DFT results

| Compound | Symmetry | System | Method | Remark | Result |
|---|---|---|---|---|---|
| La2RuAlO6 | P4/mmm | at 1.5 GPa | GGA-PBEsol | - | D(E) averaged from about 0.2 eV below to about 0.2 eV above EF 0.348 states/eV per atom; DOS spin polarization near EF -5.56 % |
| Ga2SeS | - | free-standing 2D crystal | GGA-PBEsol | doubtful | ionization potential 5.6 eV |